Calculated properties

[DD-r2SCANH with spin-orbit coupling] LaCdAsSe (P3m1): calculated band gap = 2.16 eV
[DFT-r2SCAN] K2Nb6P3S6 (P6_3/mcm): calculated band gap = 0.00 eV
[r2SCAN+rVV10] CsAcO2 (P4/nmm): calculated band gap = 2.23 eV
[DFT-HSE06] PdHf15O32 (P1): calculated band gap = 3.27 eV
[DFT-r2SCAN] ThGeTe (Imm2): calculated band gap = 0.00 eV
[DFT-HSE06] In13Ge2B2As15S64 (P1): calculated band gap = 1.98 eV
[DFT-HSE06] TlGd4Al3Ta2O16 (Pc): calculated band gap = 4.21 eV
[DFT-r2SCAN] Mg2Sc2Zr6C3N7 (Cmmm): calculated band gap = 0.00 eV
[DFT-r2SCAN] Sr3Cu4Tc2O5S4 (C2/m): calculated band gap = 0.13 eV
[DFT-r2SCAN] Li5Ni3N3 (P-62m): calculated band gap = 0.00 eV
[DFT-HSE06] BaSi2S5 (R-3c): calculated band gap = 3.89 eV
[r2SCAN0] TlAg7Bi8F32 (P4/mmm): calculated band gap = 4.75 eV
[DFT-HSE06] Pb3Bi2S6 (R-3m): calculated band gap = 1.13 eV
[DFT-HSE06] Si41C39 (P-4): calculated band gap = 1.90 eV
[DFT-HSE06] NH4Cd2F5 (P2_1/m): calculated band gap = 5.76 eV
[DFT-HSE06] GeSb(PO4)3 (R-3): calculated band gap = 5.42 eV